W2MoVS8 in No. 25, -3% biaxial strain in the (010) plane; GFN1-xTB (tight binding); calculated electronic band gap: 0.0 eV
ordered LiTa0.5Nb0.5O3 in No. 148, +3.6% biaxial strain in the (0001) plane; rSCAN; calculated minimum vertical band gap: 3.027 eV
Pt2IrNiSi4 in No. 6; MACE-MPA-0 (machine-learned potential) (remark: without LO-TO splitting); top zone-centre optical mode: 410 1/cm
ordered Ge0.125Si0.875 in No. 8, at 0.5 GPa; DFT (PBEsol); average volume per atom: 20 Å^3/atom
Cs5RbBr6 in No. 10, -0.8% uniaxial strain along [100]; PW91; E(ε) − E(0): 0.166 meV per atom; axial stress under uniaxial loading (tensile positive): -0.169 GPa
ScYOsMg in F-43m; DFT (PBEsol); average volume per atom: 20 Å^3/atom
KScPb2O6 in No. 38, at 10 GPa; r2SCAN meta-GGA; calculated electronic band gap: 0.3 eV
AgBS2 in No. 122; DFT (PBEsol); CBM effective mass: 0.37 m0
Au2BiSbTe4 in Cc; PBE+D4 (remark: doubtful: it includes the strain energy of another functional's geometry); formation energy: -0.1 eV per atom
chalcopyrite AgAlSe2, on the lattice of AgGaSe2; DFT (PBE); lowest optical phonon frequency at Γ (imaginary shown as negative): 30.70 1/cm
MgGePb2N4 in No. 82; PET-MAD-S 1.6 (machine-learned potential) (remark: without LO-TO splitting); top zone-centre optical mode: 692 1/cm
WSeTe in No. 6, +2% biaxial strain in the (001) plane, other dimensions held; PBE+D3(BJ); D(E) averaged from about 0.4 eV below to about 0.4 eV above EF: 0.311 states/eV per atom; E(ε) − E(0): 11.49 meV per atom; average in-plane stress (σxx + σyy)/2 (tensile > 0): 3.834 GPa
spinel MnV2O4; DFT (PBEsol) (remark: not the ground state); calculated electronic band gap: 0.0 eV
WMoO6 in P21, -0.75% uniaxial strain along [010]; DFT (PBEsol); calculated electronic band gap: 1.4 eV
Ca2Cd2SbAsI2 in Fmm2; DFT (PBE); lattice constant a: 9.610 Å; unit-cell edge length b: 10.35 Å; unit cell dimension c: 13.59 Å; mass per unit volume: 3.712 g/cc; nearest-neighbor distance averaged over all atoms: 2.800 Å; shortest bond length from As to its first coordination sphere: 2.570 Å
ordered Cd0.75Zn0.25S in No. 215, on the lattice of Cd3ZnSe4; CHGNet 0.3.0 (machine-learned potential); bulk modulus: 36 GPa